{"compound": "Al4As3Sb", "space_group": "#215", "system": "ε_biax = +1.5% in the (001) plane, all other strains zero", "method": "LDA+SOC", "strain energy [meV atom⁻¹]": 5.046, "mean in-plane stress σ∥ (positive = tensile) [GPa]": 2.197}
{"compound": "Ge5Sb8Si", "space_group": "#6", "method": "r2SCAN+rVV10", "remark": "doubtful: it includes the strain energy of another functional's geometry", "E_form [eV per atom]": 0.31}